DFT results

## RbMnPdBr5 [P21/m]
r2SCAN+U+rVV10 results
volume: 30.2 Å³/atom